free-standing (101) slab of nonpolar orthorhombic (Pbcn) HfO₂ with 8 cation layers, indices for (a, b, c) = (4.9, 5.7, 5.2) Å, 2 H₂O(ads) per 41 Å² on each side | r²SCAN+rVV10 (remark: not checked against measurements; sensitive to the arrangement of H; the k-mesh can miss a band edge) | electron affinity (from the bulk band edge, mean of both faces) 1.73 eV